Calculated properties

1. GeSi5N8 (space group Pm), +1.12% shear strain between [001] and [010]: GFN1-xTB (tight binding) hole eff. mass (directional harmonic avg.) 1.849 mₑ, elastic strain energy 0.287 meV atom⁻¹, shear stress 0.713 GPa
2. Zn6MgSe7 (space group R3m, #160), (0001) plane strained biaxially by +0.8%: PBE hole eff. mass (directional harmonic avg.) 0.268 mₑ, elastic strain energy 0.913 meV atom⁻¹, mean in-plane stress σ∥ (positive = tensile) 0.875 GPa